Simulation summary

When a neutral zirconium antisite on the molybdenum site (Zr_Mo) in trigonal ZrMoSeTe3 (P3m1, trigonal) (24-atom supercell, referenced to the pure elements) is calculated with optB86b-vdW (remark: doubtful: it includes the strain energy of another functional's geometry), the ΔEf is -1.19 eV. When a neutral silver monovacancy (V_Ag) (site 3 of 6) in tetragonal Ag15In4Bi (P4/mmm, tetragonal) (calculated in a cell of 40 atoms) is calculated with r²SCAN, the avg. 1NN radial relaxation around the defect (+ outward, − inward) is -0.023 angstrom and the largest displacement magnitude among host-lattice atoms is 0.112 angstrom. We ran HSE on an iridium-for-cobalt substitution (Ir_Co) (next to 4 Al and 4 Co) in cubic Co3Al (Fm-3m, cubic) (1-in-24 replacement) (remark: doubtful: it includes the strain energy of another functional's geometry) and found that its energy of substitution is -0.77 eV. When a slab model of the (110) surface of MgZrPd2 (thickness ~9 Å, Sn replacing the outermost Mg atoms) is calculated with r²SCAN (remark: doubtful), the density of states N(E) averaged over approximately EF ± 0.2 eV is 0.628 states/eV per atom. When rhombohedral RuNi2Cu(11-20) (R3m, rhombohedral) (3.8 Å slab) is calculated with r²SCAN (remark: doubtful), the net spin moment is 0.79 Bohr magnetons per atom. When a nitrogen-for-oxygen substitution (N_O) (next to 2 Cd and 2 Zn) in orthorhombic ordered Cd0.2Zn0.8O (Imm2, orthorhombic) (1-in-15 replacement) is calculated with r²SCAN, the net μ_spin per cell is 1 μ_B and the largest single-site spin moment (m_max) is 0.602 μ_B. We ran rev-vdW-DF2 on a nanosheet of monoclinic Sn3S2Se4 (C2/m, monoclinic) (2 ML) and found that its E_vac − E_CBM is 5.53 eV. When a neutral nitrogen monovacancy (V_N) (site 1 of 3) in monoclinic PbN3Cl (P21/m, monoclinic) (40-atom supercell, referenced to the pure elements) is calculated with r2SCAN+rVV10, the ΔEf is 0.33 eV. We ran MACE-MPA-0 (machine-learned potential) on a gallium-for-lead substitution (Ga_Pb) (site 2 of 7) in triclinic Pb7S3Se3Te (P1, triclinic) (1-in-14 replacement) and found that its energy of substitution is 0.51 eV. We ran r2SCAN+rVV10 on cubic Mn2IrAl (F-43m, cubic) (remark: doubtful) and found that its near-EF spin polarization is 8.72 %. When tetragonal Hf2PdCu(110) (P4/mmm, tetragonal) (4.6 Å slab) is calculated with HISS (remark: doubtful: it includes the strain energy of another functional's geometry), the surface energy per unit area is 1.85 J m-2. We ran HSE on monoclinic ordered Zr3Mo0.5W0.5N6 (Cm, monoclinic) and found that its Zr3WN6–Zr3MoN6 mixing energy (Cmc21 endmembers as reference) is 0.082 meV/atom. We ran LDA on a sulfur-for-tellurium substitution (S_Te) (next to 1 Hg and 3 Mg) in rhombohedral ordered Mg0.25Hg0.75Se0.25Te0.75 (R3m, rhombohedral) (1-in-12 replacement) and found that its energy of substitution is -0.78 eV. We ran LDA on rhombohedral CaScSe2(11-20) (R-3m, rhombohedral) (5.9 Å slab) and found that its vacuum work function is 3.05 eV. We ran r²SCAN on the (010) surface of SrAu2SiSe4 (I222) (15.4 Å film) and found that its ionization potential (IP) is 5.42 eV. When a cobalt-for-nickel substitution (Co_Ni) (site 5 of 5) in tetragonal PtNi12Sb3 (P4/mmm, tetragonal) (8.33% Co doping) is calculated with LDA, the density of states N(E) averaged over approximately EF ± 0.4 eV is 1.262 states/eV per atom, the near-EF spin polarization is -4.50 %, the net μ_spin per cell is 0.637 μ_B and the largest single-site spin moment (m_max) is 0.102 μ_B. We ran r²SCAN on orthorhombic Li3MnO4 (Pmn21, orthorhombic) and found that its ΔHf is -2.08 eV/atom. When rhombohedral Ni3Ag3Sn2(11-20) (R-3m, rhombohedral) (8.7 Å slab) is calculated with r2SCAN+rVV10, the density of states N(E) averaged over approximately EF ± 0.2 eV is 0.479 states/eV per atom. We ran GGA-PBEsol on monoclinic CuIn3(110) (P21/m, monoclinic) (7.1 Å slab) and found that its surface energy per unit area is 0.63 J m-2. We ran r²SCAN on a neutral copper monovacancy (V_Cu) in tetragonal Pt3CuAl2 (P4/mmm, tetragonal) (24-atom supercell, referenced to the pure elements) and found that its ΔEf is 0.83 eV. When a slab model of the (100) surface of Rb2NiSb2 (ca. 7 Å thick, in the ordered crystal's own setting) is calculated with HLE16, the ionization potential (IP) is 2.93 eV. When a gallium-for-molybdenum substitution (Ga_Mo) in wolframite-type MgMoO4 (1-in-4 replacement) is calculated with rMS-RPBEl, the net μ_spin per cell is 3 μ_B and the largest single-site spin moment (m_max) is 0.683 μ_B. We ran LDA on a tin-for-indium substitution (Sn_In) (site 2 of 3) in monoclinic YSc3In3N7 (Cm, monoclinic) (1-in-9 replacement) (remark: doubtful: it includes the strain energy of another functional's geometry) and found that its energy of substitution is 0.68 eV. When orthorhombic RuB(010) (Immm, orthorhombic) (9.8 Å slab) is calculated with HSE, the density of states N(E) averaged over approximately EF ± 0.2 eV is 0.280 states/eV per atom.